Task: estimate the DFT (PBEsol) result for transgranular (lattice) diffusion of Ge in fcc Rh (remark: the same calculation in r2SCAN missed its lab check).
Answer: excess energy of Ge on a substitutional site over the most favorable Ge configuration there 0.00 eV and E(Ge_Rh + V_Rh pair) − E(most stable Ge state there) 1.81 eV